Simulation summary

compound & symmetry & theory & remark & result \\
\hline
NbCoRuIr & Pmmm & r2SCAN & - & volume dependence of the magnetic moment, ∂ln m/∂ln V 3.42; bulk modulus B 255 GPa \\
tetragonal CeCoSi & P4/nmm & r2SCAN & metallic, and in good metals electrons carry most of the heat & bulk modulus divided by modulus of rigidity 1.78; longitudinal acoustic velocity 4.33 km s⁻¹; transverse sound velocity 2.45 km s⁻¹; mean sound speed 2.73 km s⁻¹; Debye characteristic temperature 307 K; κ$_{min}$ 0.73 W/m-K \\
monoclinic K$_{3}$NaFeCl$_{6}$ & C2/c & r²SCAN+U+rVV10 & - & computed band-gap energy 3.3 eV \\
orthorhombic Sr$_{3}$SnBr$_{8}$ & C222 & HSE06 & - & computed minimum direct band gap 4.39 eV; bandgap calculated with spin–orbit coupling (SOC) 4.11 eV; computed lowest direct bandgap including spin-orbit interaction 4.27 eV \\